Computed values

| Compound | Symmetry | System | Method | Result |
|---|---|---|---|---|
| MgGeO3 | - | (110) slab, about 8 Å thick, with S for the outermost O | DFT (PBEsol) | mean nearest-neighbor separation 1.940 Å; out-of-plane distance between the outermost atoms 8.615 Å; distance from a substituted site to the nearest host atom in the film 2.185 Å |
| PtRh2LaB | P4/mmm, No. 123 | neutral interstitial nitrogen atom (N(i)), 30-atom cell, from the pure elements | PET-OMAD-S (machine-learned potential) | energy of formation 0.38 eV |
| Al7P2AsSb4 | R3m | Ge substituting for Sb (site 1 of 4), 1 in 16 | r2SCAN meta-GGA | substitution energy E_sub 0.75 eV |
| TiRu4Rh3 | Pmm2, No. 25 | - | PET-OMat-S (machine-learned potential) | bulk modulus 248 GPa |